DFT results

Within HSE06, TmAl₃B₄O₁₂ (R32) (remark: doubtful) is found to have a calculated widest gap in the density of states around EF of 4.615 eV.

The (101) facet of Ti₄Ru₅Ge (P4/mmm) (11.9 Å film) was studied in r2SCAN, where its average nearest-neighbour interatomic distance equals 2.527 Å, its distance between the top and bottom atomic planes of the slab equals 11.20 Å and its separation of the closest pair of atoms equals 2.415 Å.

The (001) facet of MgZr₂N₃ (Pnma) (9.5 Å film) was studied in HSEsol, where its work function equals 2.45 eV.

Within HSE06, Al substituting for Pt (7-fold site) in Nb4Pt5Sn5 (P1) (1 in 10) (remark: doubtful: the moment doesn't fit the electron count, so bands are partly filled on this k-mesh) is found to have a calculated widest gap in the density of states around EF of 0.315 eV, a calculated E_LUMO − E_HOMO of 0.000 eV, a net spin magnetization integrated over the cell of 1.5 Bohr magnetons and a maximum site-projected spin moment of 0.532 Bohr magnetons.

Within SOGGA11, Pt substituting for Ge in MnGaGe (P4/nmm) (1 in 8) (remark: doubtful: it includes the strain energy of another functional's geometry) is found to have a substitution energy of -0.87 eV.

Within HSE06, the (010) facet of Pd₃Te₂ (Ibam) (5.5 Å film) is found to have a work function of 4.74 eV.

In_Mg in ordered Mg₀.₅Zn₀.₅S (P4̄m2) (1 in 8) was studied in r2SCAN+D3(BJ)-ATM, where its calculated widest gap in the density of states around EF equals 2.505 eV and its calculated E_LUMO − E_HOMO equals 0.000 eV.

A (010) slab of CaAuZn₂ (about 10 Å thick (on the ordered crystal's own axes), with Li for the outermost Ca) was studied in PBEsol, where its work function equals 3.71 eV.

Within AM05, TaNbW₄Mo₁₀ (P4/mmm) (remark: doubtful: it includes the strain energy of another functional's geometry) is found to have an E_form of -0.06 eV per atom.

Hg substituting for Cu (site 2 of 3) in Cu2GaAlO4 (Imm2) (1 in 8) was studied in r2SCAN, where its net spin magnetization integrated over the cell equals 1 Bohr magnetons and its maximum site-projected spin moment equals 0.179 Bohr magnetons.

Within r2SCAN, the (110) facet of CoCu₈ (I4/mmm) (10.6 Å film) is found to have a magnetization M of 0.20 μB/atom.

Within r2SCAN, the (11-20) surface of Cr2RhN (R3m) (4.0 Å film) is found to have a DOS near EF (about ±0.2 eV) of 1.266 states/eV per atom.